Formula & Case & Theory & Remark & Result \\
\hline
silicon-nitrogen glass (42.9 at.% Si and 57.1 at.% N) & beryllium substitutional on silicon, ⟨…⟩ over sites & DFT-HSE06 & this method failed its lab check in oxides; a learned potential made the glass & (0/1-) CTL above the VBM 1.31 eV; (0/1-) CTL below the CBM 2.90 eV; (1-/2-) CTL above the VBM 1.13 eV; (1-/2-) CTL below the CBM 3.08 eV; (0/2-) CTL above the VBM 1.22 eV; (0/2-) CTL below the CBM 2.99 eV \\
amorphous La2O3 & interstitial C, mean over sites & DFT-r2SCAN & the same calculation in HSE06 failed its lab check; a learned potential made the glass & (2-/3-) CTL above the VBM 2.75 eV; (3-/4-) CTL above the VBM 2.95 eV; (4+/2+) CTL above the VBM 2.16 eV; (2+/0) CTL above the VBM 2.81 eV; (1+/1-) CTL above the VBM 2.63 eV; (0/2-) CTL above the VBM 2.60 eV \\